We ran one-shot HSE06 on r2SCAN+rVV10 orbitals and geometries on a freestanding (101)-oriented HfO2 thin film 8 cation layers thick, cut from the ferroelectric orthorhombic Pca2_1 phase (c as polar axis, positive polar surface decorated with F⁻ and negative one with H⁺, areal density 1 per 36 Å² each) (remark: not checked against measurements; sensitive to the arrangement of H) and found that its Δ(E_vac − E_VBM) relative to the bare film (bulk VBM, mean of the two faces) is -0.17 eV.